With optB88-vdW//r²SCAN+rVV10, we obtain for the reaction MoCl5 → MoCl4* + Cl* at a full inhibitor layer of acetylacetone (enol) (bound by Hacac + OH* → C5H7O2* + H2O; 2.5 per nm²) on disordered RuO2 layer on Ru(0001), with 3.8 OH per nm² (a model of ruthenium's native oxide) (1.57 nm² cell) (remark: not checked against measurements; its electronic state is in doubt; one patch of a glass that a learned potential made) a transition-state energy (relative to the separated reactants) of -1.18 eV, an activation barrier (from the adsorbed state) of 0.65 eV, a shift of the transition-state energy by the inhibitor (inhibited less uninhibited surface, each at its best site) of 0.81 eV and a reaction energy (from the separated reactants to the adsorbed products) of -2.24 eV.
Calculations on the reaction Ru(acac)2(CO)2 → Ru(acac)(CO)2* + acac* (Ru(acac)2(CO)2 = bis(acetylacetonato)dicarbonylruthenium) on bare TiN(100) (1.78 nm² cell) with RPBE//r²SCAN+rVV10 (remark: r2SCAN+rVV10 missed its lab check on barriers; from a constrained structure, not a true saddle) yield a transition-state energy (relative to the separated reactants) of 0.74 eV.
Calculations on the reaction HfCpCl3 → C5H4Cl3Hf* + H* (by C-H scission; HfCpCl3 = trichloro(cyclopentadienyl)hafnium) at a full inhibitor layer of butanethiol (bound by BuSH → C4H9S* + ½ H2; 6.1 per nm²), less one molecule per cell, on W (110), bare (1.48 nm² supercell) with r²SCAN+rVV10 (remark: not checked against measurements; the inhibitors move aside, over an unknown barrier; the reference layer relaxed to a lower form) yield a transition-state energy (relative to the separated reactants) of 0.66 eV, an activation barrier (from the adsorbed state) of 1.21 eV, a shift of the transition-state energy by the inhibitor (inhibited less uninhibited surface, each at its best site) of 3.57 eV and a reaction energy (from the separated reactants to the adsorbed products) of -0.65 eV.
With r²SCAN+rVV10, we obtain for the reaction [C4H9S]* + Ru(tmm)(CO)3 → [C4H9S]Ru(tmm)(CO)2* + CO (Ru(tmm)(CO)3 = tricarbonyl(trimethylenemethane)ruthenium) at a full inhibitor layer of butanethiol (bound by BuSH → C4H9S* + ½ H2; 5.9 per nm²) on Cu (100), bare (1.01 nm² supercell) (remark: not checked against measurements; from a constrained structure, not a true saddle) a transition-state energy (relative to the separated reactants) of 6.08 eV and an activation barrier (from the adsorbed state) of 6.46 eV.
With rev-vdW-DF2//r²SCAN+rVV10, we obtain for the reaction [C6H5N]H* + Ru(EtCp)2 → [C6H5N]Ru(EtCp)* + EtCpH (Ru(EtCp)2 = bis(ethylcyclopentadienyl)ruthenium) at a full inhibitor layer of aniline (bound by aniline → C6H6N* + H*; 2.7 per nm²) on unpassivated a-Al₂O₃ slab without adsorbates (1.11 nm² supercell) (remark: not checked against measurements; an unconfirmed saddle; one patch of a glass that a learned potential made) a transition-state energy (relative to the separated reactants) of 2.60 eV and an activation barrier (from the adsorbed state) of 3.78 eV.
Calculations on the reaction C4H10N* + H2 → BuNH2 + H* at a full inhibitor layer of butylamine (bound by BuNH2 → C4H10N* + ½ H2; 2.5 per nm²) on Ru (0001), bare (1.57 nm² supercell) with RPBE//r²SCAN+rVV10 (remark: r2SCAN+rVV10 missed its lab check on layers' densities and losses; a lower path may exist) yield a transition-state energy (relative to the separated reactants) of 0.57 eV and a largest barrier from a minimum on the path itself of 0.32 eV.
With HSE06-D3(BJ)//r²SCAN+rVV10, we obtain for the reaction Hf(NO3)4 → Hf(NO3)3* + NO3* at a full inhibitor layer of (dimethylamino)trimethylsilane (bound by SiMe3(NMe2) + H* → SiC3H9* + C2H7N; 2.5 per nm²) on a-HfO₂ with an OH site density of 6.7 sites/nm² (1.19 nm² supercell) (remark: not checked against measurements; one patch of a glass that a learned potential made; the top may be a constrained point on the way into the layer; the top of the way in, as none of the reaction's own was located) a transition-state energy (relative to the separated reactants) of -0.02 eV and a shift of the transition-state energy by the inhibitor (inhibited less uninhibited surface, each at its best site) of 2.26 eV.
Calculations on the reaction Ru(tmm)(CO)3 → Ru(tmm)(CO)2* + CO* (Ru(tmm)(CO)3 = tricarbonyl(trimethylenemethane)ruthenium) at a full inhibitor layer of 3-hexyne (bound by hexyne → C6H9* + ½ H2; 3.0 per nm²), less one molecule per cell, on Pt (111), bare (1.67 nm² supercell) with optB88-vdW//r²SCAN+rVV10 (remark: not checked against measurements; the top may be a constrained point on the way into the layer) yield a transition-state energy (relative to the separated reactants) of -0.29 eV and a shift of the transition-state energy by the inhibitor (inhibited less uninhibited surface, each at its best site) of 2.74 eV.
With r²SCAN+rVV10, we obtain for the reaction O-[C3H9Si]* + TiI4 → O-TiI3* + [C3H9Si]I at a full inhibitor layer of (dimethylamino)trimethylsilane (bound by SiMe3(NMe2) + H* → SiC3H9* + C2H7N; 2.8 per nm²), less one molecule per cell, on a-SiO₂ with an OH site density of 4.1 sites/nm² (1.45 nm² supercell) (remark: not checked against measurements; one patch of a glass that a learned potential made; the slab has a lower form) a transition-state energy (relative to the separated reactants) of 1.64 eV, an activation barrier (from the adsorbed state) of 2.20 eV, a reaction energy (from the separated reactants to the adsorbed products) of -0.05 eV and a reaction energy (from the separated reactants to the separated products) of -0.03 eV.
Calculations on the reaction AlCl3 → AlCl2* + Cl* at a full inhibitor layer of butanethiol (bound by BuSH → C4H9S* + ½ H2; 5.9 per nm²) on Mo (110), bare (1.54 nm² supercell) with r²SCAN+rVV10 (remark: not checked against measurements; from a constrained structure, not a true saddle; the inhibitors move aside, over an unknown barrier; the top may be a constrained point on the way into the layer) yield a transition-state energy (relative to the separated reactants) of 2.09 eV and a shift of the transition-state energy by the inhibitor (inhibited less uninhibited surface, each at its best site) of 4.78 eV.
With HSE06-D3(BJ)//r²SCAN+rVV10, we obtain for the reaction [C4H9S]* + Ru(tmm)(CO)3 → [C4H9S]Ru(tmm)(CO)2* + CO (Ru(tmm)(CO)3 = tricarbonyl(trimethylenemethane)ruthenium) at a full inhibitor layer of butanethiol (bound by BuSH + OH* → C4H9S* + H2O; 5.7 per nm²), less one molecule per cell, on wz-CoO(0001) with 5.7 bridging OH nm⁻², as a model of the native oxide on cobalt (1.40 nm² supercell) (remark: not checked against measurements; from a constrained structure, not a true saddle) a transition-state energy (relative to the separated reactants) of 4.02 eV and an activation barrier (from the adsorbed state) of 4.48 eV.
With optB88-vdW//r²SCAN+rVV10, we obtain for the reaction Ru(dmbd)(CO)3 → RuC9H10O3* (in which the surface's O-H bond parts; Ru(dmbd)(CO)3 = tricarbonyl(2,3-dimethylbutadiene)ruthenium) on hydroxylated wurtzite ZnO(0001), with 5.6 bridging OH per nm² (1.08 nm² cell) (remark: r2SCAN+rVV10 missed its lab check on barriers; the polar slab has an unscreened field) a transition-state energy (relative to the separated reactants) of -0.29 eV.
Calculations on the reaction [C2H4S2]H* + Hf(NMe2)4 → [C2H4S2]Hf(NMe2)3* + HNMe2 (Hf(NMe2)4 = tetrakis(dimethylamido)hafnium) at a full inhibitor layer of 1,2-ethanedithiol (bound by ethanedithiol + NH2* → C2H5S2* + NH3; 3.4 per nm²) on a-Si₃N₄ with 4.3 NH₂/nm² and 4.3 NH/nm² (1.16 nm² supercell) with ωB97M-V//r²SCAN+rVV10 (remark: not checked against measurements; its edge-sharing tetrahedra may be unusually reactive; one patch of a glass that a learned potential made; the reference layer relaxed to a lower form; the slab has a lower form; the top may be a constrained point on the way into the layer) yield a transition-state energy (relative to the separated reactants) of -0.65 eV and an activation barrier (from the adsorbed state) of 0.25 eV.
With optB88-vdW//r²SCAN+rVV10, we obtain for the reaction PH2(tBu) → PH(tBu)* + H* (PH2(tBu) = (tert-butyl)phosphine) on chlorine-passivated Si₀.₅Ge₀.₅(100)-(2×1) surface with a single Cl on every dimer atom (1.22 nm² supercell) (remark: r2SCAN+rVV10 missed its lab check on barriers; one random arrangement of the alloy) a transition-state energy (relative to the separated reactants) of 0.63 eV.
With HSE06-D3(BJ)//r²SCAN+rVV10, we obtain for the reaction Ru(tmm)(CO)3 → Ru(tmm)(CO)2* + CO (Ru(tmm)(CO)3 = tricarbonyl(trimethylenemethane)ruthenium) at a full inhibitor layer of pyridine (bound by pyridine → C5H4N* + H*; 2.0 per nm²), less one molecule per cell, on amorphous MoO3 with 4.1 OH per nm² (a model of molybdenum's native oxide) (1.46 nm² cell) (remark: not checked against measurements; from a constrained structure, not a true saddle; one patch of a glass that a learned potential made) a transition-state energy (relative to the separated reactants) of 1.16 eV, an activation barrier (from the adsorbed state) of 1.95 eV and a shift of the transition-state energy by the inhibitor (inhibited less uninhibited surface, each at its best site) of 0.13 eV.
Calculations on the reaction MoCl5 → MoCl4* + Cl* at a full inhibitor layer of (dimethylamino)trimethylsilane (bound by SiMe3(NMe2) → SiC5H14N* + H*; 2.7 per nm²) on clean CoSi₂(111) surface with Si-Co-Si trilayer termination (1.10 nm² supercell) with optB88-vdW//r²SCAN+rVV10 (remark: not checked against measurements; includes a rearrangement of the surface; other bonds change too; the inhibitors move aside, over an unknown barrier; the top may be a constrained point on the way into the layer) yield a transition-state energy (relative to the separated reactants) of -0.62 eV and a shift of the transition-state energy by the inhibitor (inhibited less uninhibited surface, each at its best site) of 1.67 eV.